DFT results

Formula, System, Method, Remark, VBM of the upper half of the slab vs. vacuum [eV], Local LUMO energy in the slab's upper half (vacuum level as zero) [eV]
"Ge(100)-(2×1), with one OH and one H on each dimer, and every OH on the same side of the row, after replacing 3.1 OH per nm² by Cl", 1.28 nm² cell, HSE06//r2SCAN+rVV10, r2SCAN+rVV10 missed its lab check on level shifts, -6.16, -4.38
"HF/α-Al2O3(1-102) adsorption system (6.6 molecules nm⁻², initially clean surface)", 1.22 nm² cell, HSE06//r2SCAN+rVV10, -, -9.52, -2.55
"InP(110) slab, initially bare, with Br surface coverage of 10.9 atoms per square nanometre", 1.47 nm² cell, r2SCAN+rVV10, "a rebuilt layer, which a real surface needn't reach; this method missed its lab check on level shifts", -6.38, -5.07